Compound & Symmetry & Case & Functional & Remark & Result \\
\hline
Al$_{7}$BN$_{8}$ & Cm, #8 & substitutional silicon impurity at the nitrogen site (SiN), ordered alloy, substitution at a 2a site surrounded by 1 boron and 3 aluminum atoms, on average 1.83 Å away & DD-RSH-CAM & - & distance from the Si atom to its nearest neighbour, N (charge +5) 1.77 Å; displacement of the Si atom from the lattice site (charge +5) 1.58 Å; distance from the Si atom to its nearest neighbour, N (charge +4) 1.78 Å; displacement of the Si atom from the lattice site (charge +4) 1.41 Å; distance from the Si atom to its nearest neighbour, N (charge +3) 1.84 Å; displacement of the Si atom from the lattice site (charge +3) 1.32 Å \\
Al$_{3}$YN$_{4}$ & Cm, #8 & substitutional silicon impurity at the nitrogen site (SiN), ordered alloy, Wyckoff position 2a, coordinated by 4 Al at an average distance of 2.02 Å & DD-RSH-CAM & this charge state isn't settled & distance from the Si atom to its nearest neighbour, N (charge +3) 1.76 Å; displacement of the Si atom from the lattice site (charge +3) 2.00 Å \\